Ni3S2 (0001) (space group R32, rhombohedral), 11.7-Å-thick slab / GGA-PBEsol / mean density of states in a window of roughly ±0.2 eV centred on EF: 0.767 states/eV per atom
HfPdAl (space group F-43m), (110) surface, 8.7 Å film / AM05 (remark: doubtful: it includes the strain energy of another functional's geometry) / surface energy σ: 1.8 J m-2
GaAl2PAs2 (11-20) (space group P3m1, trigonal), 7.9-Å-thick slab / GGA-PBEsol / E_vac − E_CBM: 4.3 eV
W2Cr5 (110) (space group C2/m, monoclinic), 8.0-Å-thick slab / GGA-PBE (remark: doubtful) / E_vac − EF: 4.0 eV
Ti2WMoAl12 (space group I4/mmm), neutral Mo-on-Ti antisite, 32-atom cell / GGA-PBEsol / mean density of states in a window of roughly ±0.4 eV centred on EF: 0.336 states/eV per atom
Cd2ZnTe3 (100) (space group Imm2, orthorhombic), 6.7-Å-thick slab / HSE06@PBE / E_vac − E_CBM: 3.4 eV
rhombohedral AgSbTe2 / GGA-PBE / mean density of states in a window of roughly ±0.2 eV centred on EF: 0.232 states/eV per atom / Fermi-surface average of vF: 6.265 10⁵ m/s
In2AlP3 (space group Cc), (010) surface, 12.2 Å film / HSE06@PBE / calculated band-gap energy: 1.9 eV
ordered Ge0.0625Si0.9375 (space group P3m1, trigonal), neutral Si_i center, 48-atom supercell, Ge-rich conditions / GGA-PBEsol (remark: doubtful) / defect formation energy: 3.2 eV
zinc-blende GaSb (space group F-43m, cubic), Sn_Sb center, 1 in every 16 substituted / GGA-PBEsol / lattice parameter along the a axis: 6.108 angstrom / ⟨d⟩ from the doped site to its 4 NNs: 2.603 angstrom / volume change per atom: -0.220 %
ordered GaSe0.25S0.75 (space group Imm2, orthorhombic) / HSE06@PBE / calculated maximum gap around the Fermi energy: 2.100 eV / calculated HOMO-LUMO energy gap ΔEHL: 2.100 eV
Ca2N (space group R-3m, rhombohedral), C_N center, doped with 8.33% carbon / GGA-PBEsol / lattice parameter along the a axis: 3.580 angstrom / length of lattice vector c: 19.11 angstrom / ⟨d⟩ from the doped site to its 6 NNs: 2.453 angstrom / volume change per atom: 1.587 %
ordered W0.5Mo0.5Te2 (space group P-6m2, hexagonal), Sc_W center, -1.6% biaxial strain in the (0001) plane, 1/4 doping / rev-vdW-DF2 (remark: doubtful) / substitution energy: -1.0 eV
BeGeAs2 (space group R3m, rhombohedral), Si_Ge center, 1 in every 7 substituted / GGA-PBEsol (remark: doubtful: it includes the strain energy of another functional's geometry) / substitution energy: -0.1 eV
awaruite (FeNi3), (111) facet, 4.0-Å-thick slab / GGA-PBEsol (remark: doubtful) / DOS at EF: 1.213 states/eV per atom
TaNbVN3 (space group P3m1, trigonal), neutral Ta_V center, supercell size: 24 atoms, reference: pure elements / PET-OMat-S (machine-learned potential) / defect formation energy: -0.3 eV
ilmenite-type ZnTiO3 (0001), 13.8-Å-thick slab / GGA-PBEsol / calculated lowest direct band-gap energy E_dir: 3.184 eV [measured: bulk ZnTiO3 (R-3): band gap = 3.1 eV]
HfTe2 (space group P-3m1, trigonal), neutral H_i center, 27-atom supercell, Hf-rich conditions / PBE+D3(BJ) / defect formation energy: 0.4 eV
In4NAs3 (11-20) (space group R3m, rhombohedral), 4.1-Å-thick slab / DFT-LDA / E_vac − E_CBM: 4.0 eV
LaSbTe, (100) surface slab, ca. 9 Å thick, in the ordered crystal's own setting, outermost Te sites occupied by P / GGA-PBEsol / mean density of states in a window of roughly ±0.2 eV centred on EF: 0.619 states/eV per atom
FeCo2Ni3Pd2 (space group Pm) / EAM (force field) / mean atomic volume: 12 Å3/atom
BaSrSb6 (space group P4/mmm) / GGA-PBEsol / mean atomic volume: 29 Å3/atom
In5GaN6 (space group P31m, trigonal), Hg_In center (site 2 of 2), 1 in every 15 substituted / GGA-PBEsol (remark: doubtful: the moment doesn't fit the electron count, so bands are partly filled on this k-mesh) / net spin magnetisation per cell: 0.511 μB / highest spin magnetic moment among all atomic sites: 0.053 μB
Sc2S2Se (100) (space group I-4m2, tetragonal), 5.7-Å-thick slab / DFT-LDA / mean NN distance: 2.410 angstrom / z_max − z_min of the slab's atomic positions: 6.476 angstrom / shortest interatomic distance: 2.223 angstrom
Hf2ZrSe5Te (space group Cm, monoclinic), atomically thin sheet, 1 monolayer / PBE+D3(BJ) / mean NN distance: 2.689 angstrom / thickness d from the bottommost to the topmost atom: 3.488 angstrom / lattice parameter along the a axis: 3.763 angstrom / b: 19.57 angstrom
In2AlAs3 (space group P3m1, trigonal), Se_As center (site 5 of 6), 1 in every 24 substituted / GGA-PBE (remark: doubtful: it includes the strain energy of another functional's geometry) / substitution energy: -0.3 eV
SnSb2S2Te2 (space group R3m, rhombohedral), atomically thin sheet, 1 monolayer / rev-vdW-DF2 (remark: doubtful) / E_vac − E_CBM: 4.3 eV
ZnSiN2 (11-20) (space group R3m, rhombohedral), 7.6-Å-thick slab / vdW-DF-cx / calculated lowest direct band-gap energy E_dir: 1.253 eV
Pb4SnSe5 (010) (space group R-3m, rhombohedral), 8.6-Å-thick slab / GGA-PBEsol / ionization energy: 4.5 eV
Pd (001) (space group Fm-3m, cubic), 5.9-Å-thick slab / DFT-LDA (remark: doubtful: it includes the strain energy of another functional's geometry) / surface energy σ: 2.2 J m-2 [measured: Pd (fcc, Fm-3m): mean surface energy = 2.1 J/m²]
Cu5Al (space group C2/m, monoclinic) / GGA-PBE / heat of formation: -0.1 eV/atom
ordered Zr0.5Ti0.5O2 (100) (space group C2/m, monoclinic), 12.1-Å-thick slab / SevenNet-0 (machine-learned potential) / surface energy σ: 0.7 J m-2